Calculated properties

Within r²SCAN+rVV10, P21212 Pd7Se4(100) on Fm-3m Au(100), fit 3 is found to have an ideal work of separation of 2.01 J/m², a shortest nearest-neighbor distance across the interface of 2.46 Å and a V_CPD of -0.0109 eV.
Fm-3m Au(110) on I-42d CuGaTe2(110) was studied in r²SCAN+rVV10 (remark: this method failed a lab check: work of separation), where its ideal work of separation equals 1.21 J/m².
Within r²SCAN+rVV10, a tetragonal SnF4 (001)/antiferroelectric PbZrO3 (001) junction is found to have an ideal work of separation of 0.604 J/m², a shortest nearest-neighbor distance across the interface of 2.29 Å and a potential step due to the interface dipole of 1.95 eV.
Within r²SCAN+rVV10, a bct In (110)/monoclinic NbAs2 (20-1) junction, coincidence cell 3 is found to have an ideal work of separation of 1.53 J/m², a shortest nearest-neighbor distance across the interface of 2.79 Å and a V_CPD of -0.909 eV.